{"compound": "NaOsBr5", "space_group": "C2/c", "method": "r²SCAN+rVV10", "sizes of spin moments (with spin-orbit coupling, Os) [μB]": 1.09}
{"compound": "SnVS3", "space_group": "Pnma", "method": "r²SCAN+rVV10", "sizes of spin moments (with spin-orbit coupling, V) [μB]": 1.36, "net spin moment (with spin-orbit coupling) [μB per formula unit]": 1.22}
{"compound": "Rb3Pb2CoF9", "space_group": "P-3m1", "method": "r²SCAN+U", "sizes of spin moments (with spin-orbit coupling, Co) [μB]": 2.64}
{"compound": "orthorhombic MnPdPtRh", "space_group": "Pmmm", "method": "r²SCAN", "sizes of spin moments (with spin-orbit coupling, Mn) [μB]": 4.02}
{"compound": "KPdPu2S4", "space_group": "Cmcm", "method": "r²SCAN", "sizes of spin moments (with spin-orbit coupling, Pd) [μB]": 0.18, "sizes of spin moments (with spin-orbit coupling, Pu) [μB]": 4.38, "sizes of spin moments (with spin-orbit coupling, S) [μB]": 0.09, "net spin moment (with spin-orbit coupling) [μB per formula unit]": 8.97}
{"compound": "MnFe2Ir", "space_group": "P4/mmm", "method": "r²SCAN", "sizes of spin moments (with spin-orbit coupling, Mn) [μB]": 3.65, "sizes of spin moments (with spin-orbit coupling, Fe) [μB]": 2.78, "sizes of spin moments (with spin-orbit coupling, Ir) [μB]": 0.23, "net spin moment (with spin-orbit coupling) [μB per formula unit]": 1.85}
{"compound": "Ac3Al2TiO9", "space_group": "C2/m", "method": "r²SCAN+U", "sizes of spin moments (with spin-orbit coupling, Ti) [μB]": 0.68}
{"compound": "tetragonal CuF6PbRb2", "space_group": "I4/m", "method": "r²SCAN+U", "sizes of spin moments (with spin-orbit coupling, Cu) [μB]": 0.79}